Calculated properties

ZnAg2SiTe4 (I-4, tetragonal), S_i | the study of a defect in DD-RSH-CAM (with r2SCAN+rVV10's lattice and size correction) | DD-RSH-CAM acceptor transition level of the defect relative to the valence band maximum 1.82 eV | depth of the deepest CTL from the closest band edge (DD-RSH-CAM functional) 0.13 eV
NbTi4SiSb2 (I4/mcm, tetragonal) | r²SCAN | density ρ 6.59 g/cm³ | E_compound − E_competing phases 24 meV/atom | cohesion energy 5.00 eV/atom | N(EF) 0.77 per eV per atom
FeSiB (Cmcm) | r²SCAN | bulk modulus B0 164 GPa
PbHf24Si7O64 (P-42m) | r²SCAN | density ρ 9.27 g/cm³ | E_compound − E_competing phases 68 meV/atom | cohesion energy 7.37 eV/atom
V5SiC2 (Immm, orthorhombic), (011) facet | r²SCAN | work function Φ 4.06 eV
AgTlSe (Pnma, orthorhombic) | HSE06 | calculated smallest direct band-gap energy Eg,dir 1.21 eV
BeGeAsP (Cc, monoclinic) | r²SCAN | ε∞ (r2SCAN) 10.37
SbAsS3 (Pnma), interstitial H | the study of a defect (r2SCAN+rVV10, against HSE06's band edges) | defect formation energy (DFE) with EF at the center of the band gap, under defect-favoring growth conditions 0.89 eV